Relaxed structures from a DFT study of an ordered monolayer of the carboxylic acid C12H22O2 (R-COOH → RCOO* + ½ H2, R = undec-10-enyl) on bare Cu(100)

They can include metastable forms, forms that only their symmetry keeps from distorting, and reference structures, such as a clean host or a free molecule. Many lattices were held, and may come from another functional. Learned potentials proposed many of the starting structures, and made any amorphous part.

A slab (24 C, 24 Cu, 42 H and 4 O atoms), relaxed in rev-vdW-DF2 with the first 12 atoms held:
94
Lattice="2.5175 7.5525 0 -5.035 0 0 0 0 42" pbc="T T F"
Cu -3.776 1.259 1
Cu -1.259 1.259 1
Cu -1.259 3.776 1
Cu 1.259 3.776 1
Cu -1.259 6.294 1
Cu 1.259 6.294 1
Cu -2.518 0 2.78
Cu 0 0 2.78
Cu -2.518 2.518 2.78
Cu 0 2.518 2.78
Cu -2.517 5.035 2.78
Cu 0 5.035 2.78
Cu -3.801 1.265 4.644
Cu -1.238 1.262 4.635
Cu -1.28 3.776 4.639
Cu -1.268 6.299 4.635
Cu 1.28 6.293 4.633
Cu -3.768 3.763 4.651
Cu -2.546 2.46 6.434
Cu -0.006 5.069 6.377
Cu 0.023 7.531 6.393
Cu -5.004 0.02 6.487
Cu -0.007 2.587 6.499
Cu -2.522 5.004 6.502
O -2.365 1.996 8.325
O -0.293 2.912 8.428
O 2.428 7.407 8.436
O -2.572 5.14 8.475
C -1.371 2.497 8.961
C -2.652 6.282 9.037
C -1.548 2.61 10.46
C -2.849 6.335 10.537
H -2.544 3.064 10.605
H -4.181 0.582 10.719
H -0.325 4.37 10.689
H 1.194 6.796 10.699
H -1.63 1.58 10.858
H -2.889 5.311 10.937
H 0.486 2.872 11.143
C -0.48 3.404 11.203
H -0.816 6.654 11.2
C -1.789 7.177 11.255
C -0.866 3.638 12.665
H -1.833 4.177 12.701
C -2.159 7.422 12.717
H -0.604 0.415 12.755
H -3.423 1.614 12.986
H 0.374 5.388 12.963
H -1.049 2.665 13.162
H -2.341 6.454 13.222
H -2.673 0.096 13.5
C -3.628 0.656 13.502
H 1.127 3.872 13.476
C 0.168 4.425 13.47
C -4.051 0.931 14.945
H 0.027 1.488 14.942
C -0.268 4.696 14.911
H -1.226 5.251 14.902
H -2.809 2.678 15.245
H 0.967 6.446 15.224
H -0.48 3.735 15.418
H -1.744 7.524 15.454
H -3.316 4.931 15.734
C 0.759 5.482 15.727
H -2.059 1.162 15.754
C -3.017 1.716 15.751
C -3.45 1.983 17.193
H 0.615 2.516 17.19
C 0.321 5.749 17.168
H -0.649 6.283 17.163
H -2.271 3.772 17.489
H 1.501 7.537 17.467
H -3.636 1.02 17.707
H 0.134 4.786 17.682
H -1.454 2.284 17.973
C -2.433 2.798 17.99
H -2.72 6.049 17.956
C 1.337 6.564 17.968
C -2.852 3.042 19.447
H -3.861 3.501 19.45
C 0.913 6.81 19.424
H -0.095 7.27 19.424
H -0.466 1.134 19.698
H -1.723 4.923 19.722
H -2.95 2.08 19.982
H 0.812 5.849 19.96
C -0.651 0.153 20.157
C -1.897 3.938 20.177
C -1.255 3.634 21.309
C -2.54 7.406 21.298
H -4.375 0.561 21.776
H -1.39 2.665 21.8
H -0.571 4.341 21.784
H -2.684 6.442 21.794

A slab (24 C, 24 Cu, 42 H and 4 O atoms), relaxed in rev-vdW-DF2 with the first 12 atoms held:
94
Lattice="5.035 0 0 0 7.5525 0 0 0 42" pbc="T T F"
Cu 1.259 1.259 1
Cu 3.776 1.259 1
Cu 1.259 3.776 1
Cu 3.776 3.776 1
Cu 1.259 6.294 1
Cu 3.776 6.294 1
Cu 0 0 2.78
Cu 2.518 0 2.78
Cu 0 2.518 2.78
Cu 2.518 2.518 2.78
Cu 0 5.035 2.78
Cu 2.518 5.035 2.78
Cu 1.254 1.271 4.601
Cu 3.778 1.278 4.61
Cu 1.254 6.274 4.634
Cu 3.799 6.282 4.618
Cu 1.258 3.78 4.657
Cu 3.759 3.765 4.663
Cu 2.548 0.007 6.31
Cu 5.001 2.51 6.444
Cu 0.018 7.52 6.432
Cu 2.486 2.533 6.48
Cu 0.011 5.028 6.468
Cu 2.515 5.102 6.489
O 0.134 1.265 8.106
O 2.247 2.014 8.404
O 4.868 4.547 8.368
O 2.706 5.221 8.46
C 1.218 1.388 8.804
C 3.766 4.749 8.986
H 1.773 7.276 9.953
C 1.278 0.698 10.148
H 4.361 7.317 10.256
C 3.75 4.368 10.449
H 4.258 3.39 10.511
H 1.718 3.661 10.47
C 4.967 0.478 10.842
H 1.97 1.271 10.788
H 4.392 1.421 10.838
H 4.408 5.072 10.99
C 2.372 4.295 11.092
H 1.904 5.295 11.085
H 0.661 6.589 12.29
C 0.102 7.544 12.284
H 2.974 2.778 12.505
C 2.458 3.758 12.518
H 3.173 6.651 12.488
H 0.467 2.915 12.622
H 0.74 0.706 12.839
H 3.265 0.771 13.037
C 3.818 7.364 13.036
H 3.105 4.418 13.128
C 1.108 3.598 13.21
H 0.58 4.57 13.215
H 4.546 5.927 14.483
C 3.996 6.887 14.479
H 1.763 2.11 14.633
C 1.231 3.081 14.642
H 2.026 6.012 14.677
H 4.281 2.229 14.78
H 4.643 0.046 15.027
H 2.131 0.128 15.235
H 1.877 3.765 15.226
C 2.676 6.717 15.231
C 4.927 2.918 15.356
H 4.395 3.888 15.359
H 3.372 5.257 16.672
C 2.845 6.23 16.671
H 0.556 1.438 16.784
C 0.033 2.413 16.791
H 0.854 5.396 16.864
H 3.076 1.579 16.966
H 3.505 6.923 17.224
H 0.692 3.096 17.361
C 1.518 6.088 17.417
H 0.996 7.062 17.423
C 3.736 2.27 17.523
H 3.213 3.244 17.524
H 2.161 4.6 18.852
C 1.679 5.597 18.864
H 4.372 0.78 18.955
C 3.898 1.781 18.969
H 4.65 4.848 19.116
H 1.823 1.064 19.251
H 2.36 6.268 19.416
H 4.591 2.448 19.513
C 0.372 5.489 19.588
C 2.596 1.698 19.706
C 0.07 6.114 20.73
C 2.315 2.345 20.841
H 4.128 6 21.207
H 0.792 6.767 21.23
H 1.342 2.255 21.33
H 3.053 2.994 21.323

A slab (24 C, 24 Cu, 42 H and 4 O atoms), relaxed in rev-vdW-DF2 with the first 12 atoms held:
94
Lattice="5.035 0 0 0 7.5525 0 0 0 42" pbc="T T F"
Cu 1.259 1.259 1
Cu 3.776 1.259 1
Cu 1.259 3.776 1
Cu 3.776 3.776 1
Cu 1.259 6.294 1
Cu 3.776 6.294 1
Cu 0 0 2.78
Cu 2.518 0 2.78
Cu 0 2.518 2.78
Cu 2.518 2.518 2.78
Cu 0 5.035 2.78
Cu 2.518 5.035 2.78
Cu 1.261 1.279 4.611
Cu 3.77 1.273 4.602
Cu 1.283 6.282 4.617
Cu 3.773 6.275 4.634
Cu 1.242 3.764 4.662
Cu 3.776 3.779 4.656
Cu 0.031 0.006 6.309
Cu 2.536 7.519 6.431
Cu 2.48 2.51 6.45
Cu 5 2.532 6.481
Cu 2.531 5.03 6.461
Cu 0 5.101 6.489
O 2.648 1.255 8.11
O 4.764 1.999 8.404
O 2.364 4.526 8.355
O 0.202 5.199 8.461
C 3.737 1.368 8.803
C 1.264 4.722 8.979
H 4.29 7.237 9.927
C 3.805 0.661 10.138
H 1.849 7.286 10.256
C 1.256 4.331 10.439
H 1.763 3.353 10.491
H 4.257 3.628 10.463
C 2.463 0.441 10.841
H 4.507 1.221 10.778
H 1.891 1.387 10.847
H 1.917 5.031 10.981
C 4.916 4.256 11.087
H 4.45 5.257 11.09
H 3.197 6.543 12.278
C 2.64 7.499 12.28
H 0.479 2.723 12.486
C 5.005 3.707 12.509
H 0.677 6.605 12.489
H 3.008 2.878 12.616
H 3.281 0.658 12.836
H 0.769 0.723 13.041
C 1.323 7.316 13.036
H 0.624 4.358 13.121
C 3.657 3.553 13.206
H 3.136 4.529 13.219
H 2.051 5.876 14.482
C 1.503 6.837 14.479
H 4.307 2.051 14.617
C 3.783 3.027 14.634
H 4.567 5.965 14.679
H 1.794 2.184 14.781
H 2.151 7.548 15.026
H 4.675 0.081 15.237
H 4.436 3.702 15.219
C 0.183 6.669 15.232
C 2.446 2.87 15.354
H 1.919 3.843 15.359
H 0.879 5.208 16.672
C 0.352 6.181 16.672
H 3.112 1.389 16.781
C 2.591 2.365 16.788
H 3.398 5.346 16.868
H 0.598 1.535 16.969
H 1.014 6.875 17.225
H 3.252 3.048 17.356
C 4.061 6.039 17.419
H 3.537 7.013 17.423
C 1.261 2.225 17.524
H 0.74 3.201 17.525
H 4.707 4.556 18.857
C 4.224 5.553 18.867
H 1.899 0.735 18.956
C 1.424 1.737 18.97
H 2.158 4.81 19.124
H 4.386 1.016 19.252
H 4.906 6.227 19.416
H 2.117 2.404 19.513
C 2.918 5.449 19.594
C 0.122 1.653 19.707
C 2.621 6.075 20.737
C 4.874 2.3 20.84
H 1.646 5.963 21.217
H 3.347 6.725 21.235
H 3.9 2.209 21.328
H 0.574 2.951 21.323

A slab (24 C, 28 Cu, 42 H and 4 O atoms), relaxed in rev-vdW-DF2 with the first 14 atoms held:
98
Lattice="-7.5525 2.5175 0 -2.5175 -5.035 0 0 0 42" pbc="T T F"
Cu -3.776 -3.776 1
Cu -8.811 -1.259 1
Cu -6.294 -1.259 1
Cu -3.776 -1.259 1
Cu -1.259 -1.259 1
Cu -6.294 1.259 1
Cu -3.776 1.259 1
Cu -7.553 -2.517 2.78
Cu -5.035 -2.518 2.78
Cu -2.518 -2.518 2.78
Cu -7.553 0 2.78
Cu -5.035 0 2.78
Cu -2.518 0 2.78
Cu 0 0 2.78
Cu -3.793 -3.784 4.646
Cu -8.816 -1.251 4.624
Cu -6.291 -1.249 4.617
Cu -3.768 -1.248 4.631
Cu -1.238 -1.25 4.666
Cu -6.316 1.244 4.651
Cu -3.768 1.238 4.653
Cu -7.548 -2.546 6.339
Cu -2.537 -2.508 6.363
Cu -10.021 -2.484 6.493
Cu -5.04 -2.519 6.454
Cu -7.593 -0.02 6.524
Cu -5.043 0.035 6.461
Cu -2.511 0.015 6.509
O -5.179 -1.181 8.112
O -7.338 -0.595 8.463
O -2.337 -0.075 8.477
O -0.068 0.007 8.451
C -6.254 -1.128 8.841
C -1.192 -0.146 9.036
H -5.39 -2.537 10.174
C -6.134 -1.723 10.228
H -7.859 -3.025 10.259
H -2.712 -1.928 10.497
C -1.139 -0.452 10.518
H -7.838 1.383 10.667
H -8.187 -1.393 10.838
C -7.436 -2.203 10.868
H -5.668 -0.935 10.856
H -3.386 -4.549 11.043
H -3.246 -0.326 11.005
C -2.416 -1.049 11.101
H -6.405 -3.433 12.328
C -7.204 -2.665 12.311
H -6.305 0.935 12.434
H -3.839 -2.896 12.625
H -1.402 -2.196 12.626
C -2.223 -1.454 12.561
H -6.812 -1.814 12.904
H -9.261 -2.473 12.969
C -5.93 1.81 13.002
H -1.879 -0.578 13.146
C -3.473 -2.034 13.218
H -4.288 -1.283 13.192
H -4.858 0.659 14.494
C -5.683 1.399 14.455
H -7.279 -0.061 14.576
H -2.415 -3.224 14.682
C -3.232 -2.475 14.661
H -4.835 -3.926 14.774
H -7.841 -2.758 15.028
C -6.917 0.817 15.147
H -7.74 1.558 15.113
H -2.859 -1.611 15.248
C -4.467 -3.053 15.348
H -5.286 -2.306 15.318
H -5.851 -0.345 16.634
C -6.663 0.408 16.598
H -3.4 -4.22 16.829
C -4.209 -3.464 16.797
H -8.277 -1.032 16.751
H -3.293 0.119 16.976
H -6.284 1.281 17.166
H -1.163 -1.918 17.269
C -7.9 -0.148 17.302
H -6.269 -3.271 17.434
H -3.824 -2.592 17.362
C -5.449 -4.011 17.503
H -6.816 -1.285 18.783
C -7.63 -0.532 18.765
H -9.254 -2.008 19.038
H -1.866 -0.058 19.039
C -2.679 0.693 18.982
H -4.294 -0.784 19.298
H -7.25 0.349 19.314
H -4.83 -3.439 19.502
C -8.834 -1.086 19.463
C -3.896 0.167 19.678
C -1.868 -3.055 20.531
C -4.52 0.776 20.69
H -2.75 -3.5 20.997
H -1.481 -2.137 20.985
H -6.673 -3.311 21.096
H -5.413 0.353 21.155

A slab (24 C, 28 Cu, 42 H and 4 O atoms), relaxed in rev-vdW-DF2 with the first 14 atoms held:
98
Lattice="-7.5525 2.5175 0 -2.5175 -5.035 0 0 0 42" pbc="T T F"
Cu -3.776 -3.776 1
Cu -8.811 -1.259 1
Cu -6.294 -1.259 1
Cu -3.776 -1.259 1
Cu -1.259 -1.259 1
Cu -6.294 1.259 1
Cu -3.776 1.259 1
Cu -7.553 -2.517 2.78
Cu -5.035 -2.518 2.78
Cu -2.518 -2.518 2.78
Cu -7.553 0 2.78
Cu -5.035 0 2.78
Cu -2.518 0 2.78
Cu 0 0 2.78
Cu -6.301 -3.766 4.628
Cu -3.77 -3.763 4.618
Cu -8.806 -1.252 4.628
Cu -6.304 1.25 4.644
Cu -6.27 -1.251 4.659
Cu -3.799 -1.272 4.652
Cu -1.251 -1.285 4.651
Cu -2.517 -0.029 6.326
Cu -7.569 -2.507 6.374
Cu -7.552 2.501 6.443
Cu -5.07 -2.522 6.512
Cu -2.524 -2.486 6.485
Cu -7.541 0.009 6.476
Cu -4.984 0.046 6.52
O -2.698 -3.758 8.108
O -4.833 -3.102 8.443
O -7.395 -0.247 8.415
O -5.14 -0.002 8.492
C -3.823 -3.796 8.762
C -6.274 -0.244 9.026
H -1.682 -0.719 9.404
C -1.401 0.24 9.894
H -0.392 0.079 10.308
H -7.745 -2.143 10.48
C -6.295 -0.547 10.51
H -3.379 0.851 10.492
H -5.424 -1.188 10.729
H -8.446 -0.541 10.722
C -7.592 -1.182 11.007
H -6.108 0.412 11.035
C -2.422 0.586 10.976
H -3.072 -1.427 11.412
H -4.598 -3.551 11.527
C -2.637 -0.566 11.96
H -1.661 -0.916 12.352
C -7.585 -1.402 12.518
H -6.547 2.052 12.564
H -4.493 0.228 12.743
H -2.183 -3.873 12.759
H -6.736 -2.058 12.798
H -7.401 -0.434 13.026
C -8.885 -2.003 13.051
C -3.544 -0.188 13.132
H -4.333 -2.169 13.505
H -3.068 0.631 13.706
C -3.857 -1.348 14.078
H -2.913 -1.764 14.481
C -8.882 -2.186 14.567
H -7.829 1.257 14.644
H -3.479 -4.672 14.823
H -5.706 -0.507 14.825
H -8.024 -2.824 14.859
H -8.707 -1.203 15.05
C -7.655 2.245 15.117
C -4.773 -0.943 15.234
H -5.607 -2.907 15.595
H -4.288 -0.134 15.815
C -5.13 -2.093 16.177
H -4.202 -2.523 16.605
C -7.638 2.081 16.635
H -1.553 -2.023 16.73
H -6.983 -1.226 16.879
H -2.233 -0.4 16.921
H -6.778 1.449 16.928
H -2.429 -4.481 17.101
C -1.372 -1.036 17.2
C -6.064 -1.669 17.31
H -4.362 1.391 17.622
H -5.583 -0.874 17.911
C -6.452 -2.828 18.24
H -5.549 -3.244 18.722
C -1.342 -1.202 18.727
H -2.841 -2.82 18.881
H -8.394 -2.01 18.892
H -8.028 0.681 18.998
H -1.177 -0.22 19.208
C -7.454 -2.424 19.279
C -2.604 -1.814 19.256
C -3.452 -1.22 20.099
H -4.373 -1.701 20.433
H -3.254 -0.219 20.491
C -7.291 -2.513 20.601
H -6.374 -2.916 21.04
H -8.067 -2.188 21.298

A slab (24 C, 28 Cu, 42 H and 4 O atoms), relaxed in rev-vdW-DF2 with the first 14 atoms held:
98
Lattice="-7.5525 2.5175 0 -2.5175 -5.035 0 0 0 42" pbc="T T F"
Cu -3.776 -3.776 1
Cu -8.811 -1.259 1
Cu -6.294 -1.259 1
Cu -3.776 -1.259 1
Cu -1.259 -1.259 1
Cu -6.294 1.259 1
Cu -3.776 1.259 1
Cu -7.553 -2.517 2.78
Cu -5.035 -2.518 2.78
Cu -2.518 -2.518 2.78
Cu -7.553 0 2.78
Cu -5.035 0 2.78
Cu -2.518 0 2.78
Cu 0 0 2.78
Cu -3.79 -3.782 4.644
Cu -8.814 -1.249 4.623
Cu -6.29 -1.247 4.614
Cu -3.766 -1.247 4.627
Cu -6.314 1.246 4.649
Cu -1.235 -1.25 4.664
Cu -3.766 1.239 4.652
Cu -7.546 -2.543 6.34
Cu -5.036 -2.52 6.449
Cu -2.533 -2.505 6.364
Cu -10.019 -2.478 6.49
Cu -7.588 -0.016 6.52
Cu -5.039 0.037 6.456
Cu -2.508 0.016 6.501
O -5.177 -1.178 8.103
O -0.063 -0.003 8.448
O -7.339 -0.611 8.457
O -2.329 -0.146 8.46
C -6.254 -1.147 8.829
C -1.185 -0.208 9.022
H -5.386 -2.582 10.129
H -7.85 -3.096 10.186
C -6.137 -1.777 10.2
H -2.717 -2.038 10.419
C -1.133 -0.576 10.489
H -7.841 1.241 10.603
C -7.439 -2.287 10.818
H -8.198 -1.485 10.805
H -5.683 -1.003 10.852
C -2.416 -1.18 11.05
H -3.239 -0.447 10.974
H -3.362 -4.701 11.052
H -6.41 -3.552 12.249
C -7.209 -2.783 12.249
H -6.313 0.819 12.336
H -3.858 -3.057 12.533
H -1.417 -2.38 12.545
C -2.23 -1.628 12.498
H -9.265 -2.601 12.907
H -6.816 -1.947 12.863
C -5.937 1.679 12.925
C -3.487 -2.208 13.141
H -4.295 -1.45 13.123
H -1.876 -0.771 13.106
H -4.883 0.481 14.392
C -5.696 1.233 14.368
H -7.312 -0.208 14.457
H -2.447 -3.43 14.591
C -3.256 -2.673 14.578
H -4.88 -4.103 14.653
H -7.843 -2.942 14.96
C -6.941 0.655 15.044
H -7.754 1.407 15.017
C -4.501 -3.249 15.249
H -5.31 -2.492 15.235
H -2.878 -1.822 15.178
H -5.899 -0.542 16.52
C -6.703 0.221 16.49
H -8.334 -1.206 16.608
H -3.449 -4.462 16.703
C -4.254 -3.701 16.688
H -3.35 -0.11 16.803
H -1.207 -2.094 17.143
H -6.319 1.08 17.075
C -7.952 -0.334 17.174
H -6.316 -3.517 17.325
H -3.867 -2.848 17.28
C -2.983 0.77 17.368
H -6.903 -1.51 18.649
C -7.699 -0.738 18.634
C -2.741 0.376 18.833
H -9.361 -2.178 18.889
H -1.924 -0.372 18.865
H -4.346 -1.127 19.059
H -7.303 0.128 19.193
C -8.92 -1.269 19.322
H -4.905 -3.777 19.397
C -3.96 -0.193 19.492
C -1.944 -3.23 20.391
C -4.597 0.355 20.53
H -2.84 -3.653 20.85
H -1.536 -2.325 20.851
H -5.489 -0.102 20.964
H -4.246 1.285 20.987

A slab (12 C, 16 Cu, 21 H and 2 O atoms), relaxed in rev-vdW-DF2 with the first 8 atoms held:
51
Lattice="5.035 0 0 0 5.035 0 0 0 42" pbc="T T F"
Cu 1.259 1.259 1
Cu 3.776 1.259 1
Cu 1.259 3.776 1
Cu 3.776 3.776 1
Cu 0 0 2.78
Cu 2.518 0 2.78
Cu 0 2.518 2.78
Cu 2.518 2.518 2.78
Cu 3.786 1.247 4.648
Cu 1.262 3.795 4.628
Cu 3.776 3.79 4.625
Cu 1.248 1.236 4.659
Cu 2.503 2.527 6.331
Cu 0.016 0.021 6.469
Cu 2.527 0.059 6.55
Cu 0.004 2.482 6.453
O 4.887 3.813 8.083
O 2.797 4.552 8.515
C 3.786 3.8 8.772
H 0.426 1.631 9.475
H 2.985 1.993 9.498
C 3.671 2.778 9.879
C 4.99 2.155 10.329
H 0.657 2.958 10.618
H 3.134 3.251 10.721
H 1.605 0.089 11.154
H 4.133 0.359 11.183
C 4.807 1.18 11.491
C 1.094 0.6 11.994
H 1.762 1.429 12.297
H 4.292 1.691 12.328
H 2.779 3.587 12.884
H 0.268 3.832 12.867
C 0.925 4.671 13.168
C 2.246 4.117 13.698
H 0.394 0.152 13.994
H 2.906 4.958 13.989
H 3.872 1.987 14.637
H 1.401 2.344 14.619
C 2.076 3.178 14.892
C 3.4 2.621 15.412
H 4.101 3.456 15.591
H 1.566 3.728 15.707
H 2.586 0.94 16.544
C 3.244 1.813 16.708
C 4.553 1.376 17.294
H 0.305 2.14 17.318
H 2.721 2.455 17.448
C 4.816 0.165 17.793
H 4.058 4.411 17.802
H 0.753 4.957 18.229

A slab (12 C, 16 Cu, 21 H and 2 O atoms), relaxed in rev-vdW-DF2 with the first 8 atoms held:
51
Lattice="5.035 0 0 0 5.035 0 0 0 42" pbc="T T F"
Cu 1.259 1.259 1
Cu 3.776 1.259 1
Cu 1.259 3.776 1
Cu 3.776 3.776 1
Cu 0 0 2.78
Cu 2.518 0 2.78
Cu 0 2.518 2.78
Cu 2.518 2.518 2.78
Cu 3.785 1.248 4.646
Cu 1.261 3.795 4.627
Cu 3.776 3.79 4.625
Cu 1.246 1.237 4.658
Cu 2.5 2.52 6.331
Cu 0.014 0.024 6.467
Cu 2.526 0.049 6.542
Cu 0.003 2.489 6.451
O 4.883 3.831 8.091
O 2.781 4.548 8.503
C 3.778 3.811 8.774
H 0.412 1.638 9.486
H 2.973 2.017 9.526
C 3.667 2.801 9.893
C 4.985 2.172 10.338
H 0.66 2.971 10.618
H 3.142 3.286 10.735
H 1.585 0.099 11.174
H 4.113 0.391 11.206
C 4.797 1.207 11.508
C 1.077 0.615 12.013
H 1.752 1.439 12.316
H 4.288 1.729 12.343
H 2.745 3.59 12.916
H 0.236 3.853 12.889
C 0.898 4.689 13.189
C 2.215 4.13 13.725
H 0.368 0.175 14.012
H 2.879 4.969 14.008
H 3.852 2.028 14.696
H 1.374 2.361 14.66
C 2.042 3.202 14.928
C 3.366 2.66 15.464
H 4.056 3.504 15.644
H 1.522 3.758 15.734
H 2.557 0.978 16.6
C 3.207 1.857 16.763
C 4.515 1.432 17.36
H 0.261 2.202 17.386
H 2.675 2.499 17.496
C 4.785 0.224 17.862
H 4.034 4.464 17.87
H 0.721 5.025 18.305

A slab (12 C, 16 Cu, 21 H and 2 O atoms), relaxed in rev-vdW-DF2 with the first 8 atoms held:
51
Lattice="2.5175 5.035 0 -5.035 0 0 0 0 42" pbc="T T F"
Cu -3.776 1.259 1
Cu -1.259 1.259 1
Cu -1.259 3.776 1
Cu 1.259 3.776 1
Cu -2.518 0 2.78
Cu 0 0 2.78
Cu -2.518 2.518 2.78
Cu 0 2.518 2.78
Cu -3.776 1.279 4.639
Cu -1.263 1.272 4.625
Cu -1.239 3.762 4.648
Cu 1.245 3.755 4.669
Cu -2.501 5.022 6.338
Cu 0 2.54 6.536
Cu -2.526 2.577 6.486
Cu -0.007 5.02 6.454
O -2.371 1.312 8.081
O -0.246 1.957 8.489
C -1.257 1.242 8.753
H 0.722 4.377 9.516
H -1.769 4.462 9.483
C -1.225 0.222 9.867
C -2.355 4.839 10.343
H -1.816 0.638 10.705
H -4.325 0.687 10.722
H -2.972 2.877 11.003
H -0.467 2.929 11.229
C -2.458 3.764 11.427
C -1.119 3.337 12.026
H 1.921 4.13 12.241
H -0.594 4.229 12.423
H -1.807 1.418 12.764
H 0.726 1.481 12.98
C -1.27 2.308 13.148
C 0.054 1.867 13.77
H -1.922 2.726 13.94
H 0.566 2.751 14.2
H 1.934 4.938 14.441
H -0.622 5.021 14.821
C -0.113 0.812 14.864
C -3.836 0.439 15.552
H -0.824 1.19 15.623
H -3.346 1.365 15.91
H -1.932 3.559 16.399
C -1.511 4.523 16.74
H -2.272 4.966 17.412
C -0.256 4.292 17.524
H -0.291 2.176 17.614
H -2.231 0.165 17.825
C 0.227 3.101 17.885
H 1.143 3.001 18.473
